{"formula": "Br-substituted m-HfO2(-111), initially bare, with 1.5 O per nm² removed and 2 Br added for each", "case": "1.31 nm² cell", "xc": "rev-vdW-DF2//r²SCAN+rVV10", "shift of the vacuum level from the unmodified surface (against the potential deep in the slab) [eV]": 0.62}
{"formula": "H-terminated Si(111) (one H per top Si atom) with 1.7 HF per nm² adsorbed", "case": "1.15 nm² cell", "xc": "rev-vdW-DF2//r²SCAN+rVV10", "remark": "a rebuilt layer, which a real surface needn't reach; r2SCAN+rVV10 missed its lab check on level shifts", "shift of the vacuum level from the unmodified surface (against the potential deep in the slab) [eV]": 0.25}